DFT results

At the r2SCAN meta-GGA level, MgMnCr5Te8 [C2/m, #12] shows a shear modulus μ of 26 GPa and a tensile modulus of 68 GPa.

According to r²SCAN+DMFT at 600 K, Ba4MnO6 [I4/mmm, #139] (double counting: following, kelvin: 600) has a minimum of the magnetic-ion character at the VBM and at the CBM (DMFT, 0 if gapless or if the gap is set by a wide band) of 44 %.

At the r2SCAN meta-GGA level, Sr3LaZnRuO8 [Amm2] shows an atomic volume of 14 Å³ per atom.

According to r2SCAN meta-GGA, Mg3AsN [P6_3/mmc, #194] has a crystal density of 3.48 g/cm3, a decomposition energy (negative if stable) of 94 meV per atom and a cohesive energy of 3.36 eV/atom.

According to r2SCAN meta-GGA, Ca3O(CO4) [Pnma] has a shear modulus μ of 69 GPa and a tensile modulus of 171 GPa.

At the r2SCAN meta-GGA level, MgHfN2 [P3m1, #156] shows a net magnetization of 0.0 Bohr magnetons per atom.

According to r2SCAN meta-GGA, KYPt2 [Pmmn, #59] has a net magnetization of 0.0 Bohr magnetons per atom.

At the HSE06 hybrid DFT level, K15Sc7Ir8O30 [C2/m, #12] shows a ΔEf of -1.9 eV/atom.

According to a fit to the RPA's screening (on r²SCAN's bands), Cu4Ga3AlTe8 [P-4] has a screening parameter of 1.18 Å⁻¹.

At the DFT-LDA level, NaSc7Zr2N10 (0001) [R3m, #160] shows a surface energy σ of 1.2 J m⁻².

At the r2SCAN meta-GGA level, SrSi [P21/c] shows a net magnetization of 0.0 Bohr magnetons per atom.

According to r2SCAN meta-GGA, BiCdSbO6 [P312] has a calculated E_gap of 1.2 eV.

At the r2SCAN meta-GGA level, half-Heusler ZrCoSn shows a crystal density of 7.65 g/cm3, a decomposition energy (negative if stable) of 38 meV per atom, a cohesive energy of 4.98 eV/atom and a total density of states (TDOS) at EF of 1.01 per eV per atom.

According to r2SCAN meta-GGA, AcTaO4 [P2_1/c, #14] has an atomic volume of 16 Å³ per atom.

According to HSE06 hybrid DFT, MgB12C2 [Imma] has a calculated smallest direct gap of 3.09 eV.

At the r2SCAN meta-GGA level, MgAuAl (210) [F-43m, #216] shows a surface energy σ of 1.0 J m⁻².

At the r²SCAN+rVV10 level, K6MgI8 [Fm-3m] shows a ΔEf of -1.6 eV/atom.

According to r²SCAN+rVV10, InGa2Te3 (20-1) [C2/m, #12] has an IP of 5.2 eV.

According to r²SCAN+rVV10, Cs2AsTe3 [P2_1/c, #14] has a shear modulus μ of 7 GPa and a tensile modulus of 18 GPa.

According to r2SCAN meta-GGA, RbAgHfTe2S (100) [P2_1/m, #11] has a surface energy σ of 0.3 J m⁻².

At the r²SCAN+rVV10 level, NaAlSnP2 (10-11) [R3m, #160] shows a surface energy σ of 0.7 J m⁻².

According to HSE06 with spin-orbit coupling, Bi2SeS2 [R-3m] has a calculated E_gap of 0.6 eV.

At the r²SCAN+U ΔSCF level, ordered Sr0.25Ca0.75Lu2O4 [Pmn2_1, #31] (site: Ca1) shows a ΔE_Stokes(Ce³⁺) of 0.30 eV.

At the r²SCAN+rVV10 level, LaAlN2 [I-42d, #122] shows a ΔEf of -1.5 eV/atom.

At the r2SCAN meta-GGA level, Na9CaZr24N36 [P-1, #2] shows a net magnetization of 0.0 Bohr magnetons per atom.

According to r2SCAN meta-GGA, Nb4PtZn2 (130) [Cmmm, #65] has an electron work function of 4.6 eV.

At the r2SCAN meta-GGA level, GdMgAlO4 [Pnma] shows a ΔEf of -3.2 eV/atom.

At the r²SCAN+rVV10 level, Ba3BiO5 [C2, #5] shows an atomic volume of 20 Å³ per atom.

According to HSE06 hybrid DFT, AgScSi2O6 [C2/c, #15] has a ΔEf of -2.7 eV/atom.

At the r2SCAN meta-GGA level, ScHfZn4 [F-43m] shows a net magnetization of 0.3 Bohr magnetons per atom.

At the r²SCAN+U level, Ni6Ga2O9 [P-31m, #162] shows a crystal density of 6.50 g/cm3.

According to r2SCAN meta-GGA, pyrite-type nickel diselenide [Pa-3, #205] has a net magnetization of 0.0 Bohr magnetons per atom.